Calculated properties

According to r2SCAN+rVV10, orthorhombic bromine (space group Cmce) has a hole conductivity effective mass (directional harmonic mean) of 2.830 m_0. At the DFT (PBEsol) level, Rb2BaZn2S4 (space group P-1) (P-1 order with 50% unlike pairs) (remark: doubtful) shows a hole conductivity effective mass (directional harmonic mean) of 0.766 m_0. At the rVV10 level, monoclinic C$_{10}$H$_2$Cl$_2$O$_2$S$_2$ (space group C2/c) shows a hole conductivity effective mass (directional harmonic mean) of 1.578 m_0. At the r2SCAN meta-GGA level, orthorhombic ordered Mg$_{0.4}$Zn$_{0.6}$Se$_{0.8}$Te$_{0.2}$ (space group Imm2) (remark: doubtful) shows a hole conductivity effective mass (directional harmonic mean) of 0.667 m_0. At the r2SCAN meta-GGA level, rhombohedral Sc$_3$In$_2$Al$_2$N$_7$ (space group R3m) shows a hole conductivity effective mass (directional harmonic mean) of 0.641 m_0. According to DFT (PBEsol), InGaS3 (space group P61) (-3% uniaxial strain along [0001]) has a hole conductivity effective mass (directional harmonic mean) of 1.489 m_0, an elastic strain energy of 3.604 meV per atom and an axial stress under uniaxial loading (tensile positive) of -1.562 GPa. At the WC level, cubic Ba$_2$GaTaO$_6$ (space group Fm-3m) (remark: doubtful) shows a hole conductivity effective mass (directional harmonic mean) of 1.209 m_0. According to MS0, trigonal CsRbPtC$_2$ (space group P3m1) (remark: doubtful) has a hole conductivity effective mass (directional harmonic mean) of 0.339 m_0. At the BEEF-vdW level, orthorhombic Na$_2$HgBr$_4$ (space group Cmmm) (remark: doubtful) shows a hole conductivity effective mass (directional harmonic mean) of 1.926 m_0. At the DFT (PBEsol) level, tetragonal Na$_2$H$_4$InO$_4$Br (space group P4/nmm) (on the lattice of Na2H4InO4Cl) (remark: doubtful: two programs disagree under PBEsol) shows a hole conductivity effective mass (directional harmonic mean) of 2.213 m_0. According to DFT (PBEsol), orthorhombic YZrNO$_2$ (space group I2$_1$2$_1$2$_1$) (at 8 GPa) has a hole conductivity effective mass (directional harmonic mean) of 1.041 m_0. At the DFT (PBEsol) level, rhombohedral Ba$_2$LaTaO$_6$ (space group R-3) shows a hole conductivity effective mass (directional harmonic mean) of 1.615 m_0. At the r2SCAN meta-GGA level, trigonal ordered Pb$_2$MgSe$_{2.5}$Te$_{0.5}$ (space group P-3m1) (+2.4% biaxial strain in the (11-20) plane, other dimensions held) shows a hole conductivity effective mass (directional harmonic mean) of 0.200 m_0, an elastic strain energy of 11.45 meV per atom and an average in-plane stress (tensile positive) of 2.612 GPa. According to DFT (PBEsol), orthorhombic ordered In$_{0.5}$Al$_{0.5}$N (space group Pca2$_1$) has a hole conductivity effective mass (directional harmonic mean) of 0.581 m_0. According to mTASK, trigonal InSnO$_3$ (space group P-31m) has a hole conductivity effective mass (directional harmonic mean) of 0.774 m_0. At the TASK level, monoclinic Ga$_2$SSe$_2$ (space group C2/m) shows a hole conductivity effective mass (directional harmonic mean) of 0.548 m_0.